[DFT-HSE06] Ta1 Ti1 W2 (space group Fm3̄m, #225): formation enthalpy = 0.1 eV per atom
[rVV10] L12 CrNi₃ (space group Pm3̄m, #221): formation enthalpy = 0.0 eV per atom
[rVV10] Ge1 Sb1 Sc1 Te4 (space group R3m, #160): formation enthalpy = -0.5 eV per atom
[MACE-MPA-0 (machine-learned potential)] Sr2Sn3O8 (space group C2/m): formation enthalpy = -2.3 eV per atom
[MACE-MPA-0 (machine-learned potential)] As1 Ga3 P2 (space group I4̄m2, #119): formation enthalpy = -0.4 eV per atom
[RPA@PBEsol] Al2 Fe1 Ir2 Ni1 Ti2 (space group P4̄m2, #115) (remark: doubtful: it includes the strain energy of another functional's geometry): formation enthalpy = -0.8 eV per atom
[DFT-r2SCAN] O3 Y2 Zr1 (space group I4/mmm, #139): formation enthalpy = -2.8 eV per atom
[DFT-HSE06] Ba1 Cu2 Sr1 Zn2 (space group P3̄m1, #164): formation enthalpy = -0.1 eV per atom
[r2SCAN+D3(BJ)] In1 Na1 Se1 Te1 (space group R3m, #160) (remark: doubtful: it includes the strain energy of another functional's geometry): formation enthalpy = -0.8 eV per atom
[DFT-r2SCAN] Ca1 In6 Mg1 Sc4 (space group C2/m, #12): formation enthalpy = -0.4 eV per atom
[DFT-PBEsol] Ag4 Nb1 (space group I4/m, #87): formation enthalpy = 0.3 eV per atom
[DFT-HSE06] Nb1 Ti2 Zn3 (space group P4/mmm, #123) (remark: doubtful: it includes the strain energy of another functional's geometry): formation enthalpy = -0.1 eV per atom
[r2SCAN+D3(BJ)-ATM] Ag1 Mg2 Y3 (space group P4/mmm, #123): formation enthalpy = -0.2 eV per atom
[DFT (LDA)] Hf2 Se6 Zr1 (space group R3̄, #148): formation enthalpy = -1.3 eV per atom
[LDA+SOC] Ag1 Cu2 Sr1 (space group R3̄m, #166) (remark: doubtful: it includes the strain energy of another functional's geometry): formation enthalpy = 0.0 eV per atom
[DFT-r2SCAN] As2 Cd2 Ra1 (space group P3̄m1, #164): formation enthalpy = -0.7 eV per atom
[DFT-HSE06] Ba1 O9 Sr2 Ti3 (space group P4/mmm, #123): formation enthalpy = -3.3 eV per atom
[WC] ordered Ba₀.₅Sr₀.₅ (space group Cmmm, #65): formation enthalpy = 0.0 eV per atom
[DFT-r2SCAN] Ca1 Cu1 P1 (space group P6₃/mmc, #194): formation enthalpy = -1.0 eV per atom
[DFT-PBEsol] Ca2 Cd1 Pt2 (space group Immm, #71): formation enthalpy = -0.8 eV per atom
[DFT-PBEsol] Mg2 Se1 Te3 Zn2 (space group P4̄m2, #115): formation enthalpy = -0.6 eV per atom
[OFR2] C4 Si1 Ta2 V1 (space group P3m1, #156): formation enthalpy = 0.0 eV per atom
[DFT-PBEsol] Li2 Se2 Sn1 Sr1 Te2 (space group Fmm2, #42): formation enthalpy = -1.0 eV per atom
[revTPSS] Fe1 Mn1 Nb1 (space group Imma, #74) (remark: doubtful: it includes the strain energy of another functional's geometry): formation enthalpy = -0.1 eV per atom
[DFT-HSE06] Ag2 Mg1 Pd3 (space group P3̄m1, #164): formation enthalpy = -0.4 eV per atom
[N12] F1 Nd1 Te1 (space group Cmme, #67) (remark: doubtful: it includes the strain energy of another functional's geometry): formation enthalpy = -2.6 eV per atom
[DFT-PBEsol] Ca1 O6 P2 Pd1 (space group R3, #146): formation enthalpy = -1.9 eV per atom
[DFT-PBEsol] Au1 Cu1 Hf1 Ti1 (space group P4mm, #99): formation enthalpy = -0.3 eV per atom
[DFT-r2SCAN] Ca2 Y1 Zn3 (space group P4/mmm, #123): formation enthalpy = -0.3 eV per atom
[PET-OMat-S (machine-learned potential)] As2 In3 (space group R3̄m, #166): formation enthalpy = -0.1 eV per atom
[RPA@r2SCAN] Ir1 La1 Zn1 (space group P6̄m2, #187): formation enthalpy = -0.5 eV per atom
[DFT-r2SCAN] Au1 Cu1 Ge2 La2 (space group P6̄m2, #187): formation enthalpy = -0.8 eV per atom